Simulation summary

WMo (R-3m), at 3 GPa by DFT-PBEsol → electronic DOS in a window of about ±0.2 eV centered on the Fermi energy 0.752 states/eV per atom, ⟨v<sub>F</sub>⟩ 6.904 10⁵ m/s
WReS4 (P-6m2), at 1 GPa by rev-vdW-DF2 → electronic DOS in a window of about ±0.2 eV centered on the Fermi energy 0.586 states/eV per atom, degree of spin polarisation around E<sub>F</sub> 7.58 %, maximum site-projected spin moment 0.207 Bohr magnetons
Sn6CSi3 (Cm) by DFT-r2SCAN → electronic DOS in a window of about ±0.2 eV centered on the Fermi energy 0.142 states/eV per atom
orthorhombic Ag<sub>3</sub>Cd (Pnnm, orthorhombic), -1% biaxial strain in the (100) plane by PW91 → electronic DOS in a window of about ±0.2 eV centered on the Fermi energy 0.266 states/eV per atom